Calculated properties

1. nitrided SiO$_2$ on (001) silicon, Si atom (bonded to 1 H at 1.52 Å, 1 O at 1.65 Å and 2 Si at 2.33 to 2.34 Å; bonded to the added H; 1.3 Å into the Si from the interface) at a regular Si-Si bond with added H and OH (charge 0; 1.0 Å into the Si from the interface) in a stack: hybrid DFT (HSE06) (remark: one small model of the interface) ground-state intrinsic atomic orbital (IAO) charge on the silicon atom 0.74 e
2. SiO2 on 4H-SiC(11-20), Si atom (bonded to 3 C at 1.86 to 1.97 Å; 1.8 Å from the defect's centre; 7.1 Å into the 4H-SiC from the interface) at a C vacancy (charge 0; 6.9 Å into the 4H-SiC from the interface) in a stack: hybrid DFT (HSE06) (remark: one small model of the interface) ground-state intrinsic atomic orbital (IAO) charge on the silicon atom 0.76 e